Calculated properties

Compound & Symmetry & Case & Theory & c-axis lattice parameter [Å] & Mass density [g/cm^3] & Average nearest-neighbor distance ⟨dNN⟩ [Å] & Shortest C–neighbor distance in the first coordination shell [Å] & First-shell C bond distance (max.) [Å] & Strain perpendicular to the (10-10) plane [%] \\
\hline
MoSiC2 & P3m1 & +2.4% biaxial strain in the (10-10) plane & LDA & 11.18 & 5.364 & 1.914 & 1.864 & 2.132 & -1.910 \\